Computed values

r²SCAN predicts that a metal with a share of the trapped electrons at an O vacancy holding one H (charge -1; with two electrons trapped on metals) in amorphous In-Ga-O with In:Ga = 2:1 (remark: such values missed their lab check, which had only other elements; a learned potential made the glass; most sites may ionize in a larger cell; some sites aren't minima in HSE06; some sites include a lasting rearrangement of the glass; most sites are probably less stable than at charge +1) has an average magnitude of C_Q = e²qQ/h for ¹¹⁵In over 26 sites where the species is In of 267 MHz, a minimum magnitude of the ¹¹⁵In quadrupolar coupling constant C_Q over 26 In sites of 94 MHz, a ¹¹⁵In nuclear quadrupole coupling constant C_Q (absolute value, maximum over 26 indium sites) of 435 MHz, a standard deviation (1σ) of the magnitude of the ¹¹⁵In quadrupolar coupling constant C_Q over 26 In sites of 103 MHz, a site-averaged magnitude of C_Q for ¹¹⁵In coordinated to 3 O (3 sites) of 324 MHz and a site-averaged ¹¹⁵In quadrupolar coupling magnitude abs(C_Q) over 3 sites bonded to 3 O and 1 H of 374 MHz.
LAK on r2SCAN geometries predicts that the nearest metal to an H on metal at interstitial H (charge -1) in amorphous In-Zn-O with In:Zn = 2:1 (remark: such values missed their lab check, which had only other elements; a learned potential made the glass; some sites aren't minima in HSE06; some sites include a lasting rearrangement of the glass; most sites probably have a lower form) has an average magnitude of C_Q = e²qQ/h for ¹¹⁵In over 17 sites where the species is In of 248 MHz, a minimum magnitude of the ¹¹⁵In quadrupolar coupling constant C_Q over 17 In sites of 151 MHz, a ¹¹⁵In nuclear quadrupole coupling constant C_Q (absolute value, maximum over 17 indium sites) of 398 MHz, a standard deviation (1σ) of the magnitude of the ¹¹⁵In quadrupolar coupling constant C_Q over 17 In sites of 75 MHz, a site-averaged ¹¹⁵In quadrupolar coupling magnitude abs(C_Q) over 3 sites bonded to 4 O and 1 H of 271 MHz and a site-averaged ¹¹⁵In quadrupolar coupling magnitude abs(C_Q) over 14 sites bonded to 5 O and 1 H of 243 MHz.
LAK on r2SCAN geometries predicts that a metal with a share of the trapped electrons at an O vacancy holding one H (charge -1; with two electrons trapped on metals) in amorphous InGaZnO4 (remark: such values missed their lab check, which had only other elements; a learned potential made the glass; most sites may ionize in a larger cell; some sites aren't minima in HSE06; some sites include a lasting rearrangement of the glass; most sites are probably less stable than at charge +1) has an average magnitude of C_Q = e²qQ/h for ¹¹⁵In over 50 sites where the species is In of 284 MHz, a minimum magnitude of the ¹¹⁵In quadrupolar coupling constant C_Q over 50 In sites of 82 MHz, a ¹¹⁵In nuclear quadrupole coupling constant C_Q (absolute value, maximum over 50 indium sites) of 526 MHz, a standard deviation (1σ) of the magnitude of the ¹¹⁵In quadrupolar coupling constant C_Q over 50 In sites of 102 MHz, a site-averaged magnitude of C_Q for ¹¹⁵In coordinated to 3 O (14 sites) of 359 MHz and a site-averaged magnitude of C_Q for ¹¹⁵In coordinated to 4 O (22 sites) of 260 MHz.
HSE06 on r2SCAN geometries gives the nearest metal to an H on metal at an O vacancy holding two H (charge 0) in amorphous 2:3:1 indium-gallium-zinc oxide (remark: such values missed their lab check, which had only other elements; a learned potential made the glass; some sites include a lasting rearrangement of the glass) an average magnitude of C_Q = e²qQ/h for ¹¹⁵In over 5 sites where the species is In of 247 MHz, a minimum magnitude of the ¹¹⁵In quadrupolar coupling constant C_Q over 5 In sites of 143 MHz, a ¹¹⁵In nuclear quadrupole coupling constant C_Q (absolute value, maximum over 5 indium sites) of 323 MHz and a standard deviation (1σ) of the magnitude of the ¹¹⁵In quadrupolar coupling constant C_Q over 5 In sites of 69 MHz.
r²SCAN predicts that the nearest metal to an H on metal at interstitial H (charge -1) in amorphous In-Ga-Zn oxide (In:Ga:Zn = 2:1:3) (remark: such values missed their lab check, which had only other elements; a learned potential made the glass; some sites include a lasting rearrangement of the glass; most sites probably have a lower form) has an average magnitude of C_Q = e²qQ/h for ¹¹⁵In over 6 sites where the species is In of 333 MHz, a minimum magnitude of the ¹¹⁵In quadrupolar coupling constant C_Q over 6 In sites of 121 MHz, a ¹¹⁵In nuclear quadrupole coupling constant C_Q (absolute value, maximum over 6 indium sites) of 470 MHz, a standard deviation (1σ) of the magnitude of the ¹¹⁵In quadrupolar coupling constant C_Q over 6 In sites of 117 MHz, a site-averaged ¹¹⁵In quadrupolar coupling magnitude abs(C_Q) over 3 sites bonded to 4 O and 1 H of 357 MHz and a site-averaged ¹¹⁵In quadrupolar coupling magnitude abs(C_Q) over 3 sites bonded to 5 O and 1 H of 309 MHz.
r²SCAN gives the nearest metal to an H on metal at an O vacancy holding one H (charge -1; with two electrons trapped on metals) in amorphous 2:1:2 indium-gallium-zinc oxide (remark: such values missed their lab check, which had only other elements; a learned potential made the glass; most sites may ionize in a larger cell; some sites aren't minima in HSE06; some sites include a lasting rearrangement of the glass; most sites are probably less stable than at charge +1) an average magnitude of C_Q = e²qQ/h for ¹¹⁵In over 10 sites where the species is In of 274 MHz, a minimum magnitude of the ¹¹⁵In quadrupolar coupling constant C_Q over 10 In sites of 154 MHz, a ¹¹⁵In nuclear quadrupole coupling constant C_Q (absolute value, maximum over 10 indium sites) of 501 MHz, a standard deviation (1σ) of the magnitude of the ¹¹⁵In quadrupolar coupling constant C_Q over 10 In sites of 111 MHz, a site-averaged ¹¹⁵In quadrupolar coupling magnitude abs(C_Q) over 3 sites bonded to 4 O and 1 H of 319 MHz and a site-averaged ¹¹⁵In quadrupolar coupling magnitude abs(C_Q) over 7 sites bonded to 5 O and 1 H of 254 MHz.